| Compound | Symmetry | Case | Functional | Remark | Shortest center-to-vertex distance in the Sr coordination polyhedron [Å] | Longest Sr bond length in the first coordination shell [Å] |
|---|---|---|---|---|---|---|
| Sr2TiRuO6 | I4/m | - | PBEsol | doubtful: the run may have ended in a false, metastable or unconverged electronic or spin state | 2.704 | 2.801 |
| orthorhombic ordered Ba0.5Sr0.5HfO3 | Pmm2 | (100) biaxial strain, ε_∥ = +3%, ε_⊥ = 0 | PBE | - | 2.736 | 3.289 |
| monoclinic Sr2HfRuO6 | C2/m | - | r2SCAN | - | 2.573 | 3.130 |
| monoclinic Sr2LaTaAs4 | C2/m | - | PBE | - | 3.097 | 3.236 |
| BaSrTi2O6 | Cm | - | PBEsol | - | 2.672 | 2.902 |